Simulation summary

* D019 Ti₃Sn: r²SCAN+rVV10 density of states within about 0.4 eV of the Fermi level 1.091 states/eV per atom
* Cs2MoOBr5 (I4mm), F substituting for O, 1 in 4: HSE calculated gap between filled and empty levels 1.711 eV, net spin moment of the cell 1 μB, largest spin moment on one atom 0.719 μB